Computed values

At the DFT (r2SCAN) level, neutral antisite platinum on the palladium sublattice in Pt₄PdAu (P4/mmm, no. 123) (pure-element reservoirs, 24-atom supercell) shows a formation energy E_f of 0.0 eV.

At the DFT (r2SCAN) level, a neutral palladium-site vacancy (next to 2 In, 2 La and 8 Pd) in LaPd₆In (P4/mmm, no. 123) (pure-element reservoirs, 32-atom supercell) shows a formation energy E_f of 1.1 eV.

At the DFT (r2SCAN) level, a neutral strontium-site vacancy (site 1 of 2) in Sr₂RuGa (R3m, no. 160) (pure-element reservoirs, 28-atom supercell) shows a formation energy E_f of 2.2 eV.

At the hybrid DFT (HSE06) level, a neutral N vacancy in BaPdN (P42/mmc) (24-atom cell, from the pure elements) (remark: doubtful: it includes the strain energy of another functional's geometry) shows a formation energy E_f of 1.0 eV.

According to DFT (r2SCAN), a neutral Cu-on-Al antisite in Cu2InAlSSe3 (P1) (40-atom cell, from the pure elements) has a formation energy E_f of 2.3 eV.

At the SG4 level, neutral antisite gallium on the scandium sublattice (next to 3 C) in Sc₄Ga₂CN (P3̄m1, no. 164) (pure-element reservoirs, 32-atom supercell) (remark: doubtful: it includes the strain energy of another functional's geometry) shows a formation energy E_f of 1.7 eV.

According to hybrid DFT (HSE06), a neutral fluorine-site vacancy in SrCrF₄ (I4/mcm, no. 140) (pure-element reservoirs, 24-atom supercell) has a formation energy E_f of 6.0 eV.

According to hybrid DFT (HSE06), a neutral silver interstitial in Mg₂AgInS₄ (Cm, no. 8) (pure-element reservoirs, 32-atom supercell) (remark: doubtful: it includes the strain energy of another functional's geometry) has a formation energy E_f of 2.1 eV.

According to DFT (r2SCAN), a neutral zinc-site vacancy (site 1 of 3) in Au₄Zn₃In (P4/mmm, no. 123) (pure-element reservoirs, 32-atom supercell) has a formation energy E_f of 0.3 eV.

According to DFT (PBEsol), a neutral platinum-site vacancy in LiPtIn₂ (Fm3̄m, no. 225) (pure-element reservoirs, 32-atom supercell) (remark: doubtful) has a formation energy E_f of 2.2 eV.

At the hybrid DFT (HSE06) level, a neutral Cd vacancy (next to 3 S and 1 Te) in Cd2STe (Pmn21) (32-atom cell, from the pure elements) (remark: doubtful: it includes the strain energy of another functional's geometry) shows a formation energy E_f of 4.1 eV.

At the DFT-LDA level, a neutral S vacancy (site 2 of 4) in InGa3S4 (R3m) (32-atom cell, from the pure elements) (remark: doubtful: it includes the strain energy of another functional's geometry) shows a formation energy E_f of 2.1 eV.